DFT results

According to r2SCAN, the (100) manganese aluminum surface (space group C2/m) has a surface energy of 1.36 J/m².

At the r2SCAN level, the (11$\bar{2}$0) Ga$_{23}$Ge$_2$As$_{12}$P$_{11}$ surface (space group P3m1) shows a surface energy of 0.80 J/m².

According to r²SCAN+rVV10, the (331) surface of Li2RhBi (space group F-43m) has a surface energy of 0.93 J/m².

According to r2SCAN, the (01-11) surface of GeSi3O (space group P3) has a surface energy of 1.29 J/m².

According to r2SCAN, the (10$\bar{1}$4) Y$_2$RhAs$_2$ surface (space group P6$_3$/mmc) has a surface energy of 0.97 J/m².

According to r2SCAN, the (001) surface of Al2TeO6 (space group Pnma) has a surface energy of 1.92 J/m².

According to r²SCAN+rVV10, the (10$\bar{1}$4) rhombohedral gallium trifluoride surface has a surface energy of 1.10 J/m².

According to r²SCAN+U, a (100)-oriented surface of TiVO$_4$(OH) (space group P2$_1$/c) has a surface energy of 0.43 J/m².

According to r2SCAN, the (211) surface of MgAgIn (space group F-43m) has a surface energy of 0.70 J/m².

At the r2SCAN level, the (01-12) surface of ThHf2N2 (space group R-3m) shows a surface energy of 1.74 J/m².

At the r²SCAN+rVV10 level, the (100) Sr$_4$Sb$_2$Te surface (space group I$\bar{4}$2d) (remark: may be polar) shows a surface energy of 0.86 J/m².

According to r2SCAN, the (103) Mo$_3$Si$_4$ surface (space group I4/mmm) has a surface energy of 2.50 J/m².